Computed values

- YPt2In [No. 194]: r2SCAN+rVV10 atomic volume 20 Å^3/atom